Task: estimate the ωB97X-D3(BJ) result for the gas-phase proton-transfer reaction Mo(NH$_2$)$_2$F$_4$ + NH$_3$ → Mo(NH$_2$)$_3$F$_3$ + HF.
Answer: length of the newly formed H–F bond in the second product 0.93 angstrom and H–F Mayer bond order in the second product (new bond) 0.97

Task: estimate the ωB97X-D3(BJ) result for the pre-reactive complex in the gas-phase reaction of AlF$_3$ with CH$_3$C(O)OH forming Al(CH$_3$C(O)O)F$_2$ and HF (spin-zero state).
Answer: H-F internuclear distance for the bond formed in going from reactants to products 1.56 angstrom and Mayer bond order (MBO) of the H–F bond created during the reaction 0.14

Q: What does ωB97X-D3(BJ) give for the gas-phase reactant complex of RuOF$_4$ + HN(CH$_3$)$_2$ -> RuO(N(CH$_3$)$_2$)F$_3$ + HF (protolysis) (spin-zero state)?
A: The H-F internuclear distance for the bond formed in going from reactants to products is 2.05 angstrom and the Mayer bond order (MBO) of the H–F bond created during the reaction is 0.02.

Q: What does ωB97X-D3(BJ) give for an intermediate in the formation of PtBrF$_5$ and HF from PtF$_6$ and HBr by vapor-phase protonolysis (triplet, whose only reacting bonds are the old Pt-F and the new H-F)?
A: The H-F internuclear distance for the bond formed in going from reactants to products is 0.97 angstrom and the Mayer bond order (MBO) of the H–F bond created during the reaction is 0.83.